| Formula | Space group | Case | Method | Remark | Surface energy σ [J m-2] |
|---|---|---|---|---|---|
| Sc5SiTe4 (1 0 0) surface | I4/m, #87 | 13.6 Å thick | PET-OMat-S (machine-learned potential) | - | 0.72 |
| Ru2Ag3LiO6 (0 1 0) surface | C2/m, #12 | 13.3 Å thick | r2SCAN+rVV10 | doubtful: it includes the strain energy of another functional's geometry | 1.79 |
| ordered Ga0.5Al0.5P0.75As0.25 (11-20) surface | P3m1, #156 | 9.7 Å thick | r2SCAN+D4 | - | 0.94 |
| ordered Hf0.75Zr0.25C (1 1 0) surface | P4/mmm, #123 | 6.9 Å thick | r²SCAN | - | 1.86 |
| In2Ag3La (10-10) surface | P6_3/mmc, #194 | 12.4 Å thick | PET-OMAD-S (machine-learned potential) | - | 0.90 |
| CaCuAs | P-6m2 | (11-20) surface, 6.1 Å film | r²SCAN | - | 1.12 |
| AlCo2W (1 1 0) surface | P4/mmm, #123 | 5.7 Å thick | GGA-PBEsol | - | 3.04 |
| VTaB3 (0 0 1) surface | Cmcm, #63 | 9.1 Å thick | HSE | doubtful: it includes the strain energy of another functional's geometry | 3.35 |
| IrB (11-20) surface | P-6m2, #187 | 13.6 Å thick | r²SCAN | - | 2.32 |
| ordered Hg0.5Zn0.5Se0.5Te0.5 (11-20) surface | P3m1, #156 | 4.3 Å thick | r2SCAN+D4+SOC | doubtful: it includes the strain energy of another functional's geometry | 0.22 |
| TlO4Br | Pnma | (001) surface, 3.8 Å film | GGA-PBEsol | - | 0.11 |
| Cu3Au-type Cu3Pd (3 1 1) surface | - | 6.6 Å thick | HSE | doubtful: it includes the strain energy of another functional's geometry | 1.55 |